| Crystal | Space group | Functional | Remark | Mixing enthalpy with respect to Imm2 Ga₂AlP₃ and Imm2 In₂AlP₃ [meV/atom] |
|---|---|---|---|---|
| monoclinic InGaAlP₃ | Cm | HSE06 | doubtful: it includes the strain energy of another functional's geometry | 7.328 |